crystal, space group, theory, remark, mixing enthalpy with respect to P2/m Ca₄PBiBr₂ and P2/m Ca₄PBiCl₂ [meV atom⁻¹]
Ca₄PBiBrCl, "P2/m, #10", LDA, doubtful: the cell and its end members may not have kept one structure, 12.79